DFT results

Task: estimate the EAM (force field) result for Co2Ni (space group P-3m1, trigonal).
Answer: C44 59.78 GPa, Poisson's ratio (Voigt–Reuss–Hill average) 0.328, speed of sound (longitudinal, polycrystalline) 5.544 km/s, v_t (polycrystal) 2.807 km/s and Debye temperature derived from elastic moduli 420.2 K

Task: estimate the PET-MAD-S 1.6 (machine-learned potential) result for Ti3MoC3N (space group R3m, rhombohedral).
Answer: C44 190.1 GPa, Poisson's ratio (Voigt–Reuss–Hill average) 0.245, speed of sound (longitudinal, polycrystalline) 8.914 km/s, v_t (polycrystal) 5.182 km/s and Debye temperature derived from elastic moduli 793.3 K

Task: estimate the GGA-PBEsol result for In2Al4As3Bi3 (space group P3m1) (on the lattice of In2Al4As3Sb3).
Answer: C44 20.20 GPa, Poisson's ratio (Voigt–Reuss–Hill average) 0.324, speed of sound (longitudinal, polycrystalline) 3.996 km/s, v_t (polycrystal) 2.041 km/s and Debye temperature derived from elastic moduli 225.2 K

Task: estimate the EAM (force field) result for Pd5Ni (space group P-62m, hexagonal).
Answer: C44 37.48 GPa, Poisson's ratio (Voigt–Reuss–Hill average) 0.377, speed of sound (longitudinal, polycrystalline) 4.719 km/s, v_t (polycrystal) 2.094 km/s and Debye temperature derived from elastic moduli 289.6 K

Task: estimate the PET-OMat-S (machine-learned potential) result for In2AgSb (space group P4/mmm, tetragonal) (remark: doubtful: it relaxed to a cell whose proportions differ from the given one's by over 8%).
Answer: C44 2.85 GPa, Poisson's ratio (Voigt–Reuss–Hill average) 0.460, speed of sound (longitudinal, polycrystalline) 2.717 km/s, v_t (polycrystal) 0.740 km/s and Debye temperature derived from elastic moduli 86.04 K

Task: estimate the MACE-MPA-0 (machine-learned potential) result for Ru3Ni2 (space group R-3m, rhombohedral).
Answer: C44 122.5 GPa, Poisson's ratio (Voigt–Reuss–Hill average) 0.263, speed of sound (longitudinal, polycrystalline) 6.370 km/s, v_t (polycrystal) 3.614 km/s and Debye temperature derived from elastic moduli 509.3 K

Task: estimate the MACE-MPA-0 (machine-learned potential) result for TiPtIn (space group P-62m, hexagonal).
Answer: C44 48.60 GPa, Poisson's ratio (Voigt–Reuss–Hill average) 0.369, speed of sound (longitudinal, polycrystalline) 4.214 km/s, v_t (polycrystal) 1.920 km/s and Debye temperature derived from elastic moduli 246.1 K

Q: What does MACE-MPA-0 (machine-learned potential) give for Li2CuCl3 (space group I4/mmm)?
A: The C44 is 22.28 GPa, the Poisson's ratio (Voigt–Reuss–Hill average) is 0.312, the speed of sound (longitudinal, polycrystalline) is 4.490 km/s, the v_t (polycrystal) is 2.348 km/s and the Debye temperature derived from elastic moduli is 303.4 K.

Task: estimate the SevenNet-l3i5 (machine-learned potential) result for CeSeF (space group P63/mmc).
Answer: C44 39.30 GPa, Poisson's ratio (Voigt–Reuss–Hill average) 0.270, speed of sound (longitudinal, polycrystalline) 4.395 km/s, v_t (polycrystal) 2.467 km/s and Debye temperature derived from elastic moduli 300.0 K

Q: What does PET-OMat-S (machine-learned potential) give for Ni3AuIn2 (space group P6/mmm, hexagonal)?
A: The C44 is 31.95 GPa, the Poisson's ratio (Voigt–Reuss–Hill average) is 0.350, the speed of sound (longitudinal, polycrystalline) is 4.026 km/s, the v_t (polycrystal) is 1.933 km/s and the Debye temperature derived from elastic moduli is 250.7 K.

Q: What does PET-OMat-S (machine-learned potential) give for CoAlF6 (space group R-3, rhombohedral)?
A: The C44 is 52.02 GPa, the Poisson's ratio (Voigt–Reuss–Hill average) is 0.085, the speed of sound (longitudinal, polycrystalline) is 4.990 km/s, the v_t (polycrystal) is 3.360 km/s and the Debye temperature derived from elastic moduli is 477.9 K.

Task: estimate the MACE-MPA-0 (machine-learned potential) result for Zr2Si3C5 (space group I-4m2, tetragonal).
Answer: C44 20.77 GPa, Poisson's ratio (Voigt–Reuss–Hill average) 0.396, speed of sound (longitudinal, polycrystalline) 7.290 km/s, v_t (polycrystal) 3.022 km/s and Debye temperature derived from elastic moduli 437.0 K

Q: What does MACE-MPA-0 (machine-learned potential) give for Al2NiCu2 (space group I4/mmm, tetragonal)?
A: The C44 is 107.4 GPa and the Poisson's ratio (Voigt–Reuss–Hill average) is 0.339.

Q: What does PET-OMAD-S (machine-learned potential) give for HfNbCPb (space group P-3m1, trigonal)?
A: The C44 is 66.63 GPa, the Poisson's ratio (Voigt–Reuss–Hill average) is 0.280, the speed of sound (longitudinal, polycrystalline) is 4.284 km/s, the v_t (polycrystal) is 2.368 km/s and the Debye temperature derived from elastic moduli is 306.2 K.

Q: What does SevenNet-l3i5 (machine-learned potential) give for La2AlTe (space group R-3m) (remark: doubtful: it relaxed to a cell whose proportions differ from the given one's by over 8%)?
A: The C44 is 38.04 GPa, the Poisson's ratio (Voigt–Reuss–Hill average) is 0.317, the speed of sound (longitudinal, polycrystalline) is 3.538 km/s, the v_t (polycrystal) is 1.832 km/s and the Debye temperature derived from elastic moduli is 187.5 K.

Task: estimate the EAM (force field) result for CoCu4Al2 (space group R-3m, rhombohedral) (remark: doubtful: it relaxed to a cell whose proportions differ from the given one's by over 8%).
Answer: C44 25.01 GPa, Poisson's ratio (Voigt–Reuss–Hill average) 0.364, speed of sound (longitudinal, polycrystalline) 4.328 km/s, v_t (polycrystal) 2.003 km/s and Debye temperature derived from elastic moduli 285.0 K

Q: What does MACE-MPA-0 (machine-learned potential) give for MgSc2GeO6 (space group R3, rhombohedral)?
A: The C44 is 84.06 GPa, the Poisson's ratio (Voigt–Reuss–Hill average) is 0.266, the speed of sound (longitudinal, polycrystalline) is 7.905 km/s, the v_t (polycrystal) is 4.462 km/s and the Debye temperature derived from elastic moduli is 665.5 K.

Q: What does PET-OMat-S (machine-learned potential) give for In2Cu3 (space group R-3m, rhombohedral)?
A: The C44 is 30.62 GPa, the Poisson's ratio (Voigt–Reuss–Hill average) is 0.361, the speed of sound (longitudinal, polycrystalline) is 3.582 km/s, the v_t (polycrystal) is 1.669 km/s and the Debye temperature derived from elastic moduli is 216.1 K.

Task: estimate the MACE-MPA-0 (machine-learned potential) result for Cu5Hg2Al (space group I4/mmm, tetragonal).
Answer: C44 51.65 GPa, Poisson's ratio (Voigt–Reuss–Hill average) 0.387, speed of sound (longitudinal, polycrystalline) 3.597 km/s, v_t (polycrystal) 1.544 km/s and Debye temperature derived from elastic moduli 212.3 K

Q: What does rev-vdW-DF2 give for In2ZrCl6 (space group P-31m, trigonal)?
A: The C44 is 1.84 GPa.

Q: What does PET-MAD-S 1.6 (machine-learned potential) give for BeCd6Se5Te2 (space group R3m, rhombohedral)?
A: The C44 is 14.36 GPa, the Poisson's ratio (Voigt–Reuss–Hill average) is 0.344, the speed of sound (longitudinal, polycrystalline) is 3.526 km/s, the v_t (polycrystal) is 1.718 km/s and the Debye temperature derived from elastic moduli is 187.4 K.

Q: What does MACE-MPA-0 (machine-learned potential) give for CsRhSe2 (space group R-3m)?
A: The C44 is 20.95 GPa, the Poisson's ratio (Voigt–Reuss–Hill average) is 0.281, the speed of sound (longitudinal, polycrystalline) is 3.496 km/s, the v_t (polycrystal) is 1.929 km/s and the Debye temperature derived from elastic moduli is 215.8 K.

Q: What does PET-OMat-S (machine-learned potential) give for Sc2MnCuC (space group P4/mmm, tetragonal) (remark: not the ground state)?
A: The C44 is 49.00 GPa, the Poisson's ratio (Voigt–Reuss–Hill average) is 0.240, the speed of sound (longitudinal, polycrystalline) is 6.397 km/s, the v_t (polycrystal) is 3.741 km/s and the Debye temperature derived from elastic moduli is 499.6 K.

Task: estimate the SOGGA result for Cd5ZnSe4Te2 (space group P3m1).
Answer: C44 11.94 GPa, Poisson's ratio (Voigt–Reuss–Hill average) 0.371, speed of sound (longitudinal, polycrystalline) 3.442 km/s, v_t (polycrystal) 1.558 km/s and Debye temperature derived from elastic moduli 170.6 K

Q: What does MACE-MPA-0 (machine-learned potential) give for Cs2YInI6 (space group P4/mmm)?
A: The C44 is 2.49 GPa and the Poisson's ratio (Voigt–Reuss–Hill average) is 0.261.

Task: estimate the PET-OMat-S (machine-learned potential) result for YNiAl4Si2 (space group R-3m, rhombohedral).
Answer: C44 50.45 GPa, Poisson's ratio (Voigt–Reuss–Hill average) 0.263, speed of sound (longitudinal, polycrystalline) 6.380 km/s, v_t (polycrystal) 3.619 km/s and Debye temperature derived from elastic moduli 454.9 K

Q: What does PET-OMat-S (machine-learned potential) give for Rb2FeBr5 (space group I4mm) (remark: not the ground state)?
A: The C44 is 4.81 GPa, the Poisson's ratio (Voigt–Reuss–Hill average) is 0.359, the speed of sound (longitudinal, polycrystalline) is 1.974 km/s, the v_t (polycrystal) is 0.926 km/s and the Debye temperature derived from elastic moduli is 91.89 K.

Q: What does PET-MAD-S 1.6 (machine-learned potential) give for CsLiZnS2 (space group I-4m2, tetragonal)?
A: The C44 is 18.53 GPa, the Poisson's ratio (Voigt–Reuss–Hill average) is 0.213, the speed of sound (longitudinal, polycrystalline) is 3.988 km/s, the v_t (polycrystal) is 2.410 km/s and the Debye temperature derived from elastic moduli is 278.1 K.

Task: estimate the MACE-MPA-0 (machine-learned potential) result for FePt3Pd12 (space group P4/mmm, tetragonal).
Answer: C44 89.84 GPa, Poisson's ratio (Voigt–Reuss–Hill average) 0.344, speed of sound (longitudinal, polycrystalline) 4.443 km/s, v_t (polycrystal) 2.170 km/s and Debye temperature derived from elastic moduli 292.7 K

Q: What does PET-OMAD-S (machine-learned potential) give for HfNb2N (space group P4/nmm, tetragonal)?
A: The C44 is 39.34 GPa, the Poisson's ratio (Voigt–Reuss–Hill average) is 0.360, the speed of sound (longitudinal, polycrystalline) is 4.895 km/s, the v_t (polycrystal) is 2.290 km/s and the Debye temperature derived from elastic moduli is 313.4 K.

Q: What does GAM give for In4Al2SbAs5 (space group P3m1)?
A: The C44 is 22.46 GPa, the Poisson's ratio (Voigt–Reuss–Hill average) is 0.245, the theoretical Vickers hardness (H_v, empirical model) is 3.929 GPa, the speed of sound (longitudinal, polycrystalline) is 4.051 km/s, the v_t (polycrystal) is 2.353 km/s and the Debye temperature derived from elastic moduli is 250.9 K.

Q: What does Stillinger-Weber (force field) give for Hg4SeSTe2 (space group I-4, tetragonal)?
A: The C44 is 20.04 GPa, the Poisson's ratio (Voigt–Reuss–Hill average) is 0.347, the speed of sound (longitudinal, polycrystalline) is 2.974 km/s, the v_t (polycrystal) is 1.439 km/s and the Debye temperature derived from elastic moduli is 155.1 K.